Calculated properties

formula & case & theory & remark & ²H C_Q [MHz] & EFG asymmetry parameter η \\
\hline
amorphous InGaZnO4 of low density (5.24 g/cm³) & H atom (neighbours Ga at 1.64 Å (which has 3 O), Ga at 1.90 Å (3 O); nearest O at 2.71 and 2.73 Å) at an O vacancy holding two H (charge +2; as one H on metal and a hydroxyl; the missing O was bonded to 2 Ga and 1 Zn; nearest metals Ga at 1.7 Å, Ga at 1.9 Å, In at 4.0 Å, Ga at 4.0 Å and Zn at 4.2 Å) & HSE06 on r²SCAN geometries & such values missed their lab check, which had only other elements; a learned potential made the glass & 0.081 & 0.15 \\